Mo1 Rh5 V4 in P4/mmm | DFT (r2SCAN) | length of lattice vector a 2.715 Å | c lattice constant 18.47 Å
Ga8Se5S3 in P3m1 | r2SCAN+D3(BJ) | length of lattice vector a 3.690 Å | c lattice constant 31.77 Å
Mo3 N6 Nb1 Ti2 in R3, W incorporated on the Ti sublattice (W_Ti) (site 1 of 2), 1 of 8 replaced | DFT (r2SCAN) | length of lattice vector a 4.961 Å | c lattice constant 16.90 Å | average distance from the dopant site to its 6 nearest neighbors 2.171 Å | ΔV_atom/V_atom 0.200 %
Ge7 Sn5 in P-4m2, Ga incorporated on the Ge sublattice (Ga_Ge) (site 4 of 4), 1 of 14 replaced | DFT (r2SCAN) | length of lattice vector a 4.253 Å | c lattice constant 18.41 Å | average distance from the dopant site to its 4 nearest neighbors 2.612 Å | ΔV_atom/V_atom -0.216 %
BaSrGe2 in Pmc21, La substituting for Ba, 1 in 8 | DFT (r2SCAN) | length of lattice vector a 4.223 Å | lattice parameter b 6.287 Å | c lattice constant 9.133 Å | average distance from the dopant site to its 15 nearest neighbors 3.726 Å | ΔV_atom/V_atom -1.487 %
tetragonal Ru2Ge3, Zn incorporated on the Ge sublattice (Zn_Ge) (5-fold site), 1 of 24 replaced | DFT (r2SCAN) | length of lattice vector a 5.744 Å | c lattice constant 9.242 Å | average distance from the dopant site to its 2 nearest neighbors 2.479 Å | ΔV_atom/V_atom -0.097 %
diphosphorus pentasulfide in C2/c, As incorporated on the S sublattice (As_S) (site 2 of 3), 1 of 40 replaced | HSE06+D3 | length of lattice vector a 12.65 Å | lattice parameter b 6.602 Å | c lattice constant 9.705 Å | mean separation between the doped site and its nearest neighbour (NN) 2.250 Å | ΔV_atom/V_atom 1.707 %
Ir5 Nb1 Ta4 in P4/mmm, Sc incorporated on the Ta sublattice (Sc_Ta) (site 2 of 2), 1 of 16 replaced | DFT (r2SCAN) | length of lattice vector a 2.880 Å | c lattice constant 19.15 Å | average distance from the dopant site to its 12 nearest neighbors 2.821 Å | ΔV_atom/V_atom 0.251 %
Cs1 F6 Hg1 Sc1 in P312, O incorporated on the F sublattice (O_F), 5.56% O-doped | hybrid DFT (HSE06) | length of lattice vector a 5.949 Å | c lattice constant 6.302 Å | mean separation between the doped site and its nearest neighbour (NN) 2.090 Å | ΔV_atom/V_atom 0.755 %
monoclinic BeRbCl<sub>3</sub> in C2/m, substitutional potassium impurity at the rubidium site, 1/6 substitution | hybrid DFT (HSE06) | length of lattice vector a 11.38 Å | lattice parameter b 8.857 Å | c lattice constant 5.436 Å | average distance from the dopant site to its 14 nearest neighbors 3.678 Å | ΔV_atom/V_atom -1.012 %
As2 In8 P3 Sb3 in Cm | DFT (r2SCAN) | length of lattice vector a 7.587 Å | lattice parameter b 4.382 Å | c lattice constant 28.86 Å
CaYRh4Sn2 in P-6m2 | DFT (r2SCAN) | length of lattice vector a 4.460 Å | c lattice constant 9.165 Å | density 8.182 g/cc | mean distance to the closest neighbouring atom 2.744 Å | separation of the closest pair of atoms 2.652 Å
Cu2 Mg1 in P63/mmc, Mn incorporated on the Mg sublattice (Mn_Mg), 1 of 12 replaced | DFT (r2SCAN) | length of lattice vector a 4.917 Å | c lattice constant 7.992 Å | average distance from the dopant site to its 16 nearest neighbors 2.890 Å | ΔV_atom/V_atom -0.599 %
Ag2 F2 Se1 Sr2 Te1 in P4mm | DFT (r2SCAN) | length of lattice vector a 4.246 Å | c lattice constant 9.515 Å
Co3 Cu4 in R-3m | DFT (r2SCAN) | length of lattice vector a 2.482 Å | c lattice constant 44.34 Å
Mg3 O6 Sn2 Zn1 in Pm, Se incorporated on the O sublattice (Se_O) (next to 1 Mg and 3 Sn), 1 of 24 replaced | rVV10 | length of lattice vector a 3.769 Å | lattice parameter b 4.197 Å | c lattice constant 10.46 Å | average distance from the dopant site to its 4 nearest neighbors 2.670 Å | ΔV_atom/V_atom 3.584 %
PbSn4Se5 in C2/m | DFT (r2SCAN) | length of lattice vector a 14.19 Å | lattice parameter b 4.277 Å | c lattice constant 10.48 Å
Hf3 Se6 Sn1 Te2, sheet | DFT (r2SCAN) | length of lattice vector a 3.818 Å | lattice parameter b 13.50 Å | separation of the outermost nuclei along the surface normal 3.464 Å
Fe1 Nb2 Pt1 Sn2 in Fdd2, P incorporated on the Sn sublattice (P_Sn), 1 of 8 replaced | DFT (r2SCAN) | length of lattice vector a 8.599 Å | lattice parameter b 8.607 Å | c lattice constant 12.03 Å | average distance from the dopant site to its 10 nearest neighbors 2.778 Å | ΔV_atom/V_atom -1.895 %
As3 In1 Pd4 Sr2 in C222, La incorporated on the Sr sublattice (La_Sr), 1 of 6 replaced | DFT (r2SCAN) | length of lattice vector a 6.183 Å | lattice parameter b 6.191 Å | c lattice constant 10.73 Å | average distance from the dopant site to its 17 nearest neighbors 3.414 Å | ΔV_atom/V_atom -0.260 %
Cd4 Mg1 S3 Se2 in Cm, Mn incorporated on the Cd sublattice (Mn_Cd) (next to 4 Se), 1 of 12 replaced | DFT (r2SCAN) | length of lattice vector a 7.244 Å | lattice parameter b 4.182 Å | c lattice constant 17.29 Å | average distance from the dopant site to its 4 nearest neighbors 2.520 Å | ΔV_atom/V_atom -0.928 %
Au5 Cu6 Ni1 in Cmmm | DFT (r2SCAN) | length of lattice vector a 3.904 Å | lattice parameter b 11.76 Å | c lattice constant 7.288 Å | density 14.14 g/cc | mean distance to the closest neighbouring atom 2.617 Å | separation of the closest pair of atoms 2.586 Å
Al1 Ta1 in I41/amd | DFT (r2SCAN) | length of lattice vector a 3.929 Å | c lattice constant 8.627 Å
Ga3 In1 Se2 Te2 in R3m, Fe incorporated on the Ga sublattice (Fe_Ga) (next to 1 Ga and 3 Se), 1 of 12 replaced | r2SCAN+D3(BJ) | length of lattice vector a 3.990 Å | c lattice constant 49.58 Å | average distance from the dopant site to its 4 nearest neighbors 2.469 Å | ΔV_atom/V_atom -0.278 %
Nb1 Ni4 Rh1 in F-43m, Hf incorporated on the Nb sublattice (Hf_Nb), 1 of 4 replaced | DFT (r2SCAN) | length of lattice vector a 6.615 Å | average distance from the dopant site to its 16 nearest neighbors 2.792 Å | ΔV_atom/V_atom 0.772 %
Cd1 Hg1 Te2 in Pm | DFT (r2SCAN) | length of lattice vector a 8.038 Å | lattice parameter b 4.645 Å | c lattice constant 11.37 Å
Ni6 Sn1 Te2 in I4mm | DFT (r2SCAN) | length of lattice vector a 3.766 Å | c lattice constant 19.18 Å | density 8.865 g/cc | mean distance to the closest neighbouring atom 2.526 Å | separation of the closest pair of atoms 2.471 Å
Ir1 Mn1 Zr1 in C2/m, Ti incorporated on the Mn sublattice (Ti_Mn), 1 of 12 replaced | DFT-PBEsol | length of lattice vector a 8.712 Å | lattice parameter b 5.321 Å | c lattice constant 4.876 Å | average distance from the dopant site to its 6 nearest neighbors 2.545 Å | ΔV_atom/V_atom 0.819 %
21R-carborundum, N incorporated on the C sublattice (N_C) (site 3 of 7), 14.3% N-doped | DFT (r2SCAN) | length of lattice vector a 3.071 Å | c lattice constant 52.46 Å | average distance from the dopant site to its 4 nearest neighbors 1.892 Å | ΔV_atom/V_atom -1.212 %
C1 Ge5 Si2 in Cmm2 | DFT (r2SCAN) | length of lattice vector a 7.495 Å | lattice parameter b 7.561 Å | c lattice constant 5.323 Å
Fe1 H6 Th1 in R-3m | DFT-PBEsol | length of lattice vector a 4.374 Å | c lattice constant 10.74 Å
Co1 Nb1 Ru5 Ta1 in P4/mmm, Ni incorporated on the Co sublattice (Ni_Co), 1 of 4 replaced | DFT-PBEsol | length of lattice vector a 3.830 Å | c lattice constant 7.571 Å | average distance from the dopant site to its 12 nearest neighbors 2.685 Å | ΔV_atom/V_atom 0.073 %